DFT results

Q: What does r²SCAN give for Pb_In in tetragonal ordered In0.5Ga0.5Te in P4/mmm (25% Pb)?
A: The density of states within about 0.4 eV of the Fermi energy is 0.401 states/eV per atom.